{"formula": "MgPd₂Ag₃ intermetallic", "sg": "#191", "xc": "HSE06", "computed band gap [eV]": 0.00}
{"formula": "Ga₂NP", "sg": "#156", "xc": "SOGGA11", "computed band gap [eV]": 0.00}
{"formula": "K₂Li₄LaAcAs₄", "sg": "#12", "case": "(001) in-plane biaxial strain of +1%, no out-of-plane cell relaxation", "xc": "optB86b-vdW", "computed band gap [eV]": 1.01}
{"formula": "CsGaSe₂ (cesium gallium selenide)", "sg": "#15", "case": "0.5 GPa", "xc": "r2SCAN50", "computed band gap [eV]": 6.02}
{"formula": "WRu₅N₃ (tungsten ruthenium nitride)", "sg": "#156", "xc": "HSE06", "computed band gap [eV]": 0.00}
{"formula": "Ti₆Se₅O", "sg": "#189", "xc": "LAK", "computed band gap [eV]": 0.00}
{"formula": "Pt₃MoSe₂Te₆", "sg": "#156", "xc": "r2SCAN+rVV10+SOC", "computed band gap [eV]": 0.00}
{"formula": "chalcopyrite CdSnSb₂", "case": "+1.2% isotropic strain within the (100) plane", "xc": "r²SCAN", "computed band gap [eV]": 0.00}
{"formula": "LiCuGa₂Se₂S₂", "sg": "#5", "xc": "HSE06", "computed band gap [eV]": 2.54}
{"formula": "Mg₂LaAs₂ (magnesium lanthanum arsenide)", "sg": "#164", "xc": "MS-PBEl", "computed band gap [eV]": 0.00}
{"formula": "Ru₂As₃Bi", "sg": "#6", "xc": "HSE06", "computed band gap [eV]": 0.43}
{"formula": "PbCdBr₂I₂", "sg": "#12", "xc": "HSE06+D3", "computed band gap [eV]": 3.39}
{"formula": "ScPd₅Al₄ intermetallic", "sg": "#123", "xc": "HISS", "computed band gap [eV]": 0.00}
{"formula": "Li2SrCaBi2", "sg": "P-3m1", "xc": "PBE0", "computed band gap [eV]": 1.43}
{"formula": "Hf₃NbCN₂", "sg": "#107", "xc": "HSE06", "computed band gap [eV]": 0.00}
{"formula": "HfCuSiP", "sg": "P4/nmm", "xc": "HSE06", "computed band gap [eV]": 0.00}